Ag2Au3Sn (space group Cmmm) was studied in DFT (r2SCAN), where its electric field gradient V$_{zz}$ at Ag equals -2.27 ×10²¹ V/m², its Ag quadrupolar asymmetry parameter η$_Q$ equals 0.20, its electric field gradient V$_{zz}$ at Sn equals -2.85 ×10²¹ V/m² and its Sn quadrupolar asymmetry parameter η$_Q$ equals 0.29.

Within DFT (r2SCAN), MgZrO$_3$ (space group R-3) is found to have an electric field gradient V$_{zz}$ at Mg of 0.51 ×10²¹ V/m², a Mg quadrupolar asymmetry parameter η$_Q$ of 0.00, a magnitude of C$_Q$(Mg) of 2.43 MHz, a highest nuclear quadrupole resonance frequency of magnesium of 0.729 MHz, an electric field gradient V$_{zz}$ at Zr of 7.85 ×10²¹ V/m² and a Zr quadrupolar asymmetry parameter η$_Q$ of 0.00.